First-principles data

Ga3IrTi2 (space group P63/mmc), (10-10) facet by r2SCAN -> E_surf 1.4 J m-2
NiTaP (space group Pnma), (012) facet, spin-unpolarized by r2SCAN -> E_surf 2.0 J m-2
AuCu3-type Tl3Y, (211) facet by r2SCAN -> E_surf 0.7 J m-2
Zr7GeO16 (space group P1), (101) facet by r2SCAN -> E_surf 1.2 J m-2
Al3Ga (space group Pm-3m), (211) facet by r2SCAN -> E_surf 0.8 J m-2
AlRhSc (space group Pnma), (112) facet by r2SCAN -> E_surf 1.6 J m-2
V4Al5 (space group C2/m), (40-3) surface by r2SCAN -> E_surf 1.9 J m-2
Ni2Ca5Sb (space group I4/mcm), (103) facet, spin-unpolarized by r2SCAN -> E_surf 0.7 J m-2
chalcopyrite cadmium tin phosphide, (103) facet by r2SCAN -> E_surf 0.7 J m-2
TlGe3SbTe5 (space group Cm), (001) facet by r²SCAN+rVV10 -> E_surf 0.3 J m-2
ZrCoBi (space group F-43m), (100) surface, no spin by r²SCAN+rVV10 (remark: may be polar) -> E_surf 2.1 J m-2
Li4OBr2 (space group I4/mmm), (001) facet by r²SCAN+D4 -> E_surf 0.2 J m-2
CdPd2Gd2 (space group P4/mbm), (100) facet by r2SCAN -> E_surf 1.2 J m-2
CdHf4C3 (space group P63/mmc), (0001) facet by r2SCAN -> E_surf 1.6 J m-2
SrCuGe3 (space group I4mm), (100) surface by r2SCAN -> E_surf 0.7 J m-2
OsV3Ta2 (space group R-3m), (0001) facet by r2SCAN -> E_surf 3.4 J m-2
ZrBaTe3 (space group Pnma), (001) facet by r2SCAN -> E_surf 0.4 J m-2
orthorhombic bismuth metasilicate (space group Cmc21), (010) facet by r2SCAN -> E_surf 0.7 J m-2
SrCsAsTe3 (space group P21/c), (011) facet by r²SCAN+rVV10 -> E_surf 0.3 J m-2
AuPdHf4 (space group P4/mmm), (001) facet by r2SCAN -> E_surf 1.6 J m-2
Cu2LiAs2 (space group C2/m), (11-1) facet by r2SCAN (remark: perhaps lowered by a distortion) -> E_surf 0.5 J m-2
Zr6N (space group P-31m), (0001) facet by r2SCAN -> E_surf 1.9 J m-2
Sn3Pb (space group P-4m2), (110) facet by r2SCAN -> E_surf 0.6 J m-2
VNb3Se6 (space group P6322), (0001) facet by r²SCAN+rVV10 -> E_surf 1.0 J m-2
PtTl (space group P63/mmc), (21-30) surface by RPBE -> E_surf 0.5 J m-2
NbW4 (space group R-3m), (11-20) surface by r2SCAN -> E_surf 3.3 J m-2
SrCaAl4O8 (space group Imm2), (110) surface by r2SCAN -> E_surf 1.8 J m-2
Al3Os (space group P42/mnm), (100) facet by r²SCAN+rVV10 -> E_surf 2.1 J m-2
Mn3Mo3B4 (space group Amm2), (001) facet by r2SCAN -> E_surf 3.0 J m-2
Ta5C4 (space group I4/m), (310) facet by r2SCAN -> E_surf 2.1 J m-2
MgPt2Ga2 (space group Pmmn), (010) surface by r2SCAN -> E_surf 1.1 J m-2
PaSbO5 (space group C2/c), (13-2) facet by r2SCAN -> E_surf 1.1 J m-2